Computed values

restructured surface of fluorine-containing amorphous HfO2 following uptake of 1.7 HF per nm², cell area 1.20 nm²; r2SCAN+rVV10 (remark: a rebuilt layer, which a real surface needn't reach; one patch of a glass that a learned potential made); mean Bader charge per added hydrogen atom bonded to 1 O: 0.65 e; d_H-O (avg.), added H bound to 1 O: 0.978 Å